DFT results

Formula; Symmetry; Case; Functional; Remark; Result
gaseous SnMeF3; -; name: trifluoro(methyl)tin; ωB97M-V//ωB97X-D3(BJ); -; "Sn 5s character of the added electron's orbital in the geometry-optimised anion 32 %; Sn 5p character of the added electron's orbital in the geometry-optimised anion 31 %; F 2p character of the added electron's orbital in the geometry-optimised anion 22 %; C 2p character of the added electron's orbital in the geometry-optimised anion 7 %; proportion of the additional electron's orbital in the relaxed negative ion not described by the free atoms' occupied shells 5 %; RMS orbital radius of the additional electron in the relaxed negative ion 1.9 Å"
Al/Rh-terminated RhAl(110) with F in a subsurface interstitial position; -; 1.3 F nm⁻², minimum-energy site for 2.15 Å ≤ depth ≤ 4.3 Å; r2SCAN+rVV10 on rescaled rev-vdW-DF2 geometries; the same calculation in rev-vdW-DF2 missed its lab check on pure metals; absorption energy of fluorine with respect to gaseous HF minus half a molecule of H₂ (negative values are exothermic) 3.78 eV
the gas-phase reaction Ir(tfac)3 → Ir(tfac)2 + tfac; -; tfac: trifluoroacetylacetonato; a collision-limit estimate on r2SCAN-D4//PBE0-D3(BJ); not checked against measurements; "log10 of an upper bound on the high-pressure rate constant in s⁻¹ at 200 °C -14.4; log10 of an upper bound on the high-pressure rate constant in s⁻¹ at 300 °C -8.1; log10 of an upper bound on the high-pressure rate constant in s⁻¹ at 400 °C -3.7"
clean (0001) facet of Ru; -; "reaction [C6H17N2Si]* + HfCp(OMe)3 → OMe* + [C6H17N2Si]Hf(C5H5)(OMe)2* (HfCp(OMe)3 = (cyclopentadienyl)trimethoxohafnium) at a full inhibitor layer of bis(dimethylamino)dimethylsilane (bound by SiMe2(NMe2)2 → SiC6H17N2* + ½ H2; 1.9 per nm²), supercell area of 1.57 nm²"; optB88-vdW//r2SCAN+rVV10; "not checked against measurements; from a constrained structure, not a true saddle"; "E_TS relative to the separated reactants 1.91 eV; activation barrier relative to the adsorbed state 2.82 eV"
amorphous Ga2O3; -; "Ga atom (neighbours O at 1.84, 1.92 and 1.97 Å; H at 1.52 Å; nearest metal Ga at 2.89 Å; 1.52 Å from the defect) at interstitial H (charge -1; as H on metal; nearest metals Ga at 1.5 Å, Ga at 2.3 Å, Ga at 3.0 Å, Ga at 3.4 Å and Ga at 3.5 Å)"; HSE06 ΔSCF on r2SCAN geometries; "not checked against measurements; a learned potential made the glass; usually not the lowest form at this charge; includes a lasting rearrangement of the glass; without the cell's charged background, about 0.2 eV higher per unit of positive charge"; ΔBE(Ga 2p) relative to the Ga mean in the defect-free film -0.19 eV
MoCl₄* + BH₂* → MoCl₃* + BH₂Cl* on Mo(110); -; -; optB88-vdW//rev-vdW-DF2; this method puts whole depositions too far uphill; ΔE_rxn (species adsorbed separately) 1.15 eV
GaN; P63mc; wurtzite structure, in compression along [10-10], other stresses relaxed; r2SCAN; -; "ΔV/V_0 at a compressive strain of 12% -5.9 %; ΔV/V_0 at a compressive strain of 14% -6.8 %; ΔV/V_0 at a compressive strain of 16% -7.7 %; ΔV/V_0 at a compressive strain of 17% -8.1 %"
amorphous In-Ga-Zn-O (In:Ga:Zn = 2:3:1); -; O atom (bonded to 1 In, 1 Ga and 1 Zn at 1.85 to 2.07 Å), pristine structure from quench run 2; HSE06 on r2SCAN geometries; "such values missed their lab check; a learned potential made the glass"; oxygen-17 quadrupolar coupling C_Q 6.71 MHz
H-passivated 4H-SiC(0001) surface with bilayer steps; -; reaction H* + H* → H2(g) (recombinative desorption) at an atom of a step's edge and a top atom bonded to it (C-H and Si-H), surface supercell of 2.62 nm²; rev-vdW-DF2//r2SCAN+rVV10; r2SCAN+rVV10 missed its lab check on barriers; "ΔE‡ 3.33 eV; activation energy of the reverse reaction starting from the adsorbed products 0.57 eV"
an isolated pair of neutral Li and F atoms; -; lowest electronic state found, the interaction energy over the bare nuclei's repulsion; scalar-relativistic r2SCAN; not checked against measurements; screening function at r = 1.2 Å -0.0115
Cu₂Al₃; P-3m1; chlorine displaced off-center from the copper lattice site; RPBE + defect scattering theory; not checked against measurements; direction-averaged residual resistivity per atomic percent in the dilute limit 24.3 μΩ cm per at.%
rock-salt AlN co-doped with 4.17 at.% Mg and 4.17 at.% Hf (cation basis); -; zero stress, one Al₄₄Mg₂Hf₂N₄₈ special quasirandom structure (SQS); r2SCAN+rVV10; -; "CN_eff(Al) 5.9; average bond length l_av of Al 2.027 Å; CN_eff(Hf) 6.0; average bond length l_av of Hf 2.121 Å; CN_eff(Mg) 6.0; average bond length l_av of Mg 2.120 Å"
hydrogen interstitial (H_i) in amorphous In-Ga oxide with In:Ga = 1:5; -; Δμ = 0 relative to ½H₂, E_F = CBM, sample 5 with 180 atoms; HISS; "a learned potential made the glass; not checked against measurements"; "formation energy E^f[X^q] of the lowest-energy site, q = +1 -0.26 eV; lowest formation energy over sites at charge -1, considering only hydride configurations at -1 -0.09 eV"
AlMe2Cl adsorbed on Ir(111), with a quarter layer of O in fcc hollows (2×2); -; associative (non-dissociative) adsorption at 0.98 nm⁻²; r2SCAN+rVV10; at best metastable, as a reacted form is lower in r2SCAN+rVV10; "net atoms-in-molecules (Bader) charge on the adsorbate 0.29 e; adsorbate-induced work function change -0.11 eV"
gaseous YCp; -; name: (cyclopentadienyl)yttrium; PBE0-D3(BJ)//ωB97X-D3(BJ); a ground state's spin is unsure; E(triplet) − E(singlet) 0.11 eV
hydrogenated amorphous Si network (H₁₂Si₁₀₈) in which 10% of the atoms are H; -; reaction Si-Si + NH3 → Si-NH2 + H-Si of one molecule with one Si-Si bond, at one 2.45 Å bond picked for a low product, with the attacked Si bonded to 1 H and 3 Si, and the leaving Si to 4 Si at angles of 109°, 119° and 122° to the bond; PBE0-D3(BJ) on r2SCAN+rVV10 geometries; "barely checked against measurements; a learned potential made the glass; other bonds change too; probably about 0.2 eV too low, to judge by coupled cluster on molecules; the highest of 2 saddles; includes the molecule's move from another atom, where it may react more easily"; activation energy relative to the molecule's lowest-energy state next to the bond 1.73 eV
clean α-Al₂O₃(0001) surface; -; "C atom (bonded to 3 H and N; C-N 1.45 Å) of intact adsorbed ZrCp(NMe2)3, coverage = 0.73/nm2"; r2SCAN ΔSCF on r2SCAN+rVV10 geometries; "not checked against measurements; partly dissociated, with a bond stretched by over 18%; at best metastable, as a reacted form is lower"; "C 1s core-level shift relative to C bonded to 3 H and N in gas-phase ZrCp(NMe2)3 0.21 eV; initial-state part of the C 1s shift (relative to C bonded to 3 H and N in gaseous ZrCp(NMe2)3) 1.15 eV; final-state (screening) part of the C 1s shift (relative to C bonded to 3 H and N in gaseous ZrCp(NMe2)3) -0.94 eV"
H-free a-SiO_xC_y with 9 at.% C (cell composition Si₄₂C₁₀O₆₄); -; one Cl2 molecule, lowest-energy interstitial site of one cell, centre 3.26 Å from the nearest pristine host atom, shortest contact with the host Cl···O 3.04 Å; rev-vdW-DF2 on r2SCAN+rVV10 geometries; "not checked against measurements; the glass is a bond-switching model; for the intact gas, which may also react with the glass"; incorporation energy relative to the isolated gas species (negative if bound) -0.64 eV
(22-43)/(22-43) symmetric tilt interface with common [1-100] axis between two grains of hcp Os; -; -; r2SCAN; not checked against measurements; work of separation 5.70 J m-2
gaseous Sn(SH)4; -; name: tetrakis(sulfanyl)tin; binary-encounter-Bethe (BEB) theory on Hartree-Fock orbitals with an ωB97M-V threshold; not checked against measurements; "electron collisional ionisation rate coefficient in a Maxwellian plasma with kT_e = 2 eV 6e-16 m³/s; electron collisional ionisation rate coefficient in a Maxwellian plasma with kT_e = 3 eV 4.9e-15 m³/s; electron collisional ionisation rate coefficient in a Maxwellian plasma with kT_e = 5 eV 3.1e-14 m³/s; electron collisional ionisation rate coefficient in a Maxwellian plasma with kT_e = 10 eV 1.5e-13 m³/s"
bare β-Si3N4(0001); -; "surface N atom (bonded to 3 Si, and to Hf of the adsorbate; 1.7 Å below the adsorbate-free surface's top heavy atom; one of 6 alike) beside the adsorbed product of the step HfCl3* → HfCl2* + Cl* (earlier: HfCl4 dissociates at its bond to Cl), coverage 0.67 per nm²"; HSE06 ΔSCF on r2SCAN+rVV10 geometries; "its lab check passed, but had no case like this; the surface is metastable, as it has a lower form; the product may have lower forms"; "N 1s BE (vs. E_vac of the adsorbate-free surface, one-point calibration to experiment) 403.04 eV; E_B(N 1s) − E_B(substrate N 1s) 0.38 eV"
gas-phase reaction [GaHCl2]2 → 2 GaHCl2; -; -; r2SCAN-D4//PBE0-D3(BJ); not checked against measurements; reaction enthalpy for dissociation at 298 K 101.6 kJ mol⁻¹
bare Cu(111); -; "C atom (in CO; bonded to O, and to Cu of the surface) of reacted Cr(CO)6 (split into C5CrO5 (on Cu) and CO (on Cu)), coverage 1.14 per nm²"; r2SCAN+rVV10; other products may be lower; "bond length d(C-O) 1.14 Å; C–Cu(surf) bond length 1.84 Å; z coordinate relative to the highest non-hydrogen atom of the slab without adsorbate 1.9 Å"
gaseous RhMe(CO)3; -; name: tricarbonyl(methyl)rhodium; ωB97M-V//ωB97X-D3(BJ); -; "Rh 4d AO contribution to the ionized MO (vertical ionization) 77 %; Rh 5s AO contribution to the ionized MO (vertical ionization) 13 %; C 2p AO contribution to the ionized MO (vertical ionization) 8 %; r_rms of the orbital vacated on vertical ionisation 1.2 Å"
ionic dissociation of C₂H₃N₃ in liquid H2O yielding C₂H₂N₃⁻ + H⁺; -; ligand, in any protonation state: 1,2,4-triazole; PBE0-D3(BJ)/SMD//B3LYP-D4 with no outer waters and a literature proton hydration energy; "the same calculation in ωB97M-V/SMD missed its lab check; the method's mean absolute error on like measurements is 3.8 log units"; acid ionization constant (pK_a) at 25 °C 16.2
[Cu(CH₃O₃S)(H₂O)₅]+ in aqueous media; -; "octahedral, doublet, ligand bound by 1 sulfuryl O; ligand, in any protonation state: methanesulfonate"; ωB97M-V/SMD//B3LYP-D4 with 12 explicit outer waters; -; summed IAO partial charge of the outer waters 0.38 e
gaseous pyridazine⁺; -; doublet, cation of: pyridazine; ωB97X-D3(BJ); -; zero-point vibrational energy 2.102 eV
amorphous SiO₂ with 4.1 OH per 100 Å² of surface; -; "reaction O-H* + MoO2Cl2 → O-MoO2Cl* + HCl at a full inhibitor layer of butanoic acid (bound by nPrCOOH + OH* → C4H7O2* + H2O; 3.4 per nm²), supercell area of 1.45 nm²"; r2SCAN+rVV10; "an unconfirmed saddle; one patch of a glass that a learned potential made; the slab has a lower form"; "r‡(H–Cl) for the reacting atoms 1.41 Å; r‡(Mo–O) for the reacting atoms 2.09 Å; r‡(O–H) for the reacting atoms 1.42 Å; r‡(Mo–Cl) for the reacting atoms 2.80 Å"
tetragonal (P42/nmc) Hf0.5Zr0.5O2; -; clamped to the polar phase's (001) plane at -3% biaxial strain, in its own lowest orientation, one quasi-random Hf16Zr16O64 cell; PBEsol; not checked against measurements; computed electronic band gap 4.18 eV
gas-phase dissociative ionization e⁻ + Zr(OMe)4(OH2) → Zr(OMe)3(OH2)⁺ + OCH3 + 2 e⁻; -; -; PBE0-D3(BJ)//ωB97X-D3(BJ); not checked against measurements; E_th (thermochemical, 0 K) 9.19 eV
the gas-phase ion-pair formation e⁻ + Pt(CO)3(PH3) → Pt(CO)2(PH3)⁻ + CO⁺ + e⁻; -; -; PBE0-D3(BJ)//ωB97X-D3(BJ); not checked against measurements; E_th (thermochemical, 0 K) 13.97 eV
copper dialuminide; I4/mcm; freestanding NW (wire axis ∥ [100], D = 1.48 nm), 72 atoms per unit cell, composition Al₄₈Cu₂₄, T = 300 K, transport along the wire axis, projected onto atomic spheres; r2SCAN; "partly reconstructed from the ideal cut; the k-mesh may miscount a channel"; proportion of the total ballistic conductance G_bal on atoms with reduced coordination 53.0 %